We ran rSCAN on Hf3Pt4Ge4 (Immm, No. 71) and found that its density of states N(E) averaged over approximately EF ± 0.4 eV is 0.284 states/eV per atom.
When YCu2O4 (I41/a, No. 88) (+3% biaxial strain in the (001) plane) is calculated with r²SCAN, the out-of-plane strain ε⊥ for the (001) orientation is -1.735 %.